Computed values

TiN(111) with a complete O layer at the next N layer's sites and H on 1/3 of the O, reaction O-H* + WF6 → O-WF5* + HF (first ligand exchange), slab model with a 0.93 nm² lateral cell by r2SCAN+rVV10 → transition-state interatomic distance of the H–F bond made in the reaction 0.95 angstrom, transition-state interatomic distance of the W–O bond made in the reaction 2.11 angstrom, R(O-H) in the transition-state geometry, bond broken 1.62 angstrom, R(W-F) in the transition-state geometry, bond broken 2.79 angstrom, lower bound on the imaginary frequency of the transition state 65 cm-1